First-principles data

Ga5AlN5P (P3m1) was studied in MACE-MPA-0 (machine-learned potential), where its elastic constant C44 equals 64.00 GPa, its Poisson's ratio (Hill average) equals 0.257 and its Vickers hardness (empirical estimate) equals 11.35 GPa. Within SevenNet-0 (machine-learned potential), Ti4NbN5 (titanium niobium nitride) (R-3m) is found to have an elastic constant C44 of 180.4 GPa. TaWC (tantalum tungsten carbide) (P3m1) was studied in PET-MAD-S 1.6 (machine-learned potential), where its elastic constant C44 equals 111.5 GPa. Within PET-MAD-S 1.6+D3(BJ) (machine-learned potential), WAsBr (P63mc) is found to have an elastic constant C44 of 6.27 GPa and a Poisson's ratio (Hill average) of 0.305. Si2CGe (I-42d) was studied in MACE-MPA-0 (machine-learned potential), where its elastic constant C44 equals 55.32 GPa, its Poisson's ratio (Hill average) equals 0.348, its Vickers hardness (empirical estimate) equals 5.863 GPa, its longitudinal speed of sound in a polycrystal equals 6.550 km/s, its transverse speed of sound in a polycrystal equals 3.163 km/s and its elastic Debye temperature equals 428.6 K. Within PET-OMat-S (machine-learned potential), Y2Sc2AlN5 (yttrium scandium aluminum nitride) (R3m) is found to have an elastic constant C44 of 113.9 GPa. ZrTiCu2 intermetallic (P4/mmm) was studied in MACE-MPA-0 (machine-learned potential), where its elastic constant C44 equals 50.57 GPa and its Poisson's ratio (Hill average) equals 0.380. Y4As2S3 (P-6m2) was studied in SevenNet-l3i5 (machine-learned potential), where its elastic constant C44 equals 21.87 GPa, its Poisson's ratio (Hill average) equals 0.349, its longitudinal speed of sound in a polycrystal equals 4.808 km/s, its transverse speed of sound in a polycrystal equals 2.317 km/s and its elastic Debye temperature equals 262.6 K. Within SevenNet-0 (machine-learned potential), Y2InAlO6 (yttrium indium aluminum oxide) (R3) is found to have an elastic constant C44 of 62.02 GPa, a highest zone-centre vibration of the computed cell of 620.7 cm⁻¹, an energy of mixing from Y3AlO6 and In3AlO6 in the R3 structure of -21.57 meV/atom, a Poisson's ratio (Hill average) of 0.292, a longitudinal speed of sound in a polycrystal of 6.152 km/s and a transverse speed of sound in a polycrystal of 3.336 km/s. Si5C2Ge3 (I-4m2) was studied in MACE-MPA-0 (machine-learned potential) (remark: doubtful: it relaxed to a cell whose proportions differ from the given one's by over 8%), where its elastic constant C44 equals 50.10 GPa. RuCoAl intermetallic (I4mm) was studied in MACE-MPA-0 (machine-learned potential), where its elastic constant C44 equals 127.5 GPa, its Poisson's ratio (Hill average) equals 0.279, its longitudinal speed of sound in a polycrystal equals 5.590 km/s, its transverse speed of sound in a polycrystal equals 3.094 km/s and its elastic Debye temperature equals 442.6 K. Mn3InC (Pm-3m) was studied in PBEsol, where its elastic constant C44 equals 108.1 GPa, its largest spin moment on one atom equals 1.474 μB, its Poisson's ratio (Hill average) equals 0.259, its longitudinal speed of sound in a polycrystal equals 6.678 km/s, its transverse speed of sound in a polycrystal equals 3.807 km/s and its elastic Debye temperature equals 558.0 K. Within r2SCAN, TaTe4 (tantalum telluride) (P4/mcc) is found to have an elastic constant C44 of 15.12 GPa, a Poisson's ratio (Hill average) of 0.243, a longitudinal speed of sound in a polycrystal of 3.035 km/s, a transverse speed of sound in a polycrystal of 1.768 km/s and an elastic Debye temperature of 187.8 K. Within MACE-MPA-0 (machine-learned potential), Ni2Al5 intermetallic (R-3m) is found to have an elastic constant C44 of 43.71 GPa. HfZnGa intermetallic (P-62m) was studied in PET-OMat-S (machine-learned potential), where its elastic constant C44 equals 68.88 GPa, its highest zone-centre vibration of the computed cell equals 211.7 cm⁻¹, its Poisson's ratio (Hill average) equals 0.288, its longitudinal speed of sound in a polycrystal equals 4.171 km/s, its transverse speed of sound in a polycrystal equals 2.277 km/s and its elastic Debye temperature equals 293.0 K. CoCu2 (I4/mmm) was studied in SevenNet-l3i5 (machine-learned potential), where its elastic constant C44 equals 88.49 GPa.